First-principles data

compound, space group, case, functional, remark, work function [eV]
Ti4VN4(001) surface, I4/m, 8.4 Å film, LDA, -, 3.48
ScSeS(100) surface, P-1, 11.2 Å film, PBEsol, "doubtful: the k-mesh, or the interpolation on it, may be too coarse", 4.73
Y4Ag2ZnAl(10-10) surface, R-3m, 5.8 Å film, HISS, -, 3.41
TaW4(100) surface, I4/m, 14.2 Å film, r2SCAN+SOC, -, 4.39